Simulation summary

According to PBEsol, WHfTaC3 (I4mm) has a calculated VBM–CBM gap of 0.00 eV.